DFT results

[r²SCAN] BaAg2Si2 in #139: net magnetization = 0.00 μB/atom
[r²SCAN] YFeGe2 in #11: net magnetization = 0.00 μB/atom
[r²SCAN+rVV10] KBa2Ta3O10 in #38: net magnetization = 0.00 μB/atom
[GGA-PBE] Cs2MnSnS4 in #82: net magnetization = 0.00 μB/atom
[r²SCAN] Zn3MnTe4 in #160: net magnetization = 0.00 μB/atom
[r²SCAN+U] WBr2Cl in #70: net magnetization = 0.00 μB/atom
[r²SCAN] K3NiO4 in #121: net magnetization = 0.62 μB/atom
[r²SCAN] LaSBr (lanthanum sulfobromide) in #14: net magnetization = 0.00 μB/atom